First-principles data

With ωB97M-V/SMD//B3LYP-D4, we obtain for the cleavage of the Si–Si bond in the Si cluster model SiH(SiH3)2-SiH3 by HCl in water (3 further explicit waters, etchant at 1 mol/L, its parts already together, direct path with no adduct) (remark: this method missed its lab check; the change with temperature is unreliable) a Gibbs energy of activation at 80 °C taken as the largest increase from the reactants or any preceding minimum of 146.5 kJ mol⁻¹ and a decadic logarithm of the Eyring–Polanyi rate per bond in s⁻¹ at 80 °C with the pre-formed etchant complex at 1 mol dm⁻³ of -8.8.
Calculations on the aqueous cleavage of the Si-Si bond of SiH2-SiH2 in the ring SiH2(SiH2)3 (a cluster model of amorphous silicon) by HF (3 further explicit waters, etchant at 1 mol/L, associative path) with ωB97M-V/SMD//B3LYP-D4 (remark: this method missed its lab check; the change with temperature is unreliable) yield a Gibbs energy of activation at 80 °C taken as the largest increase from the reactants or any preceding minimum of 82.7 kJ mol⁻¹ and a log10 of the per-bond transition state theory rate in s⁻¹ at 80 °C in 1 M etchant of 0.6.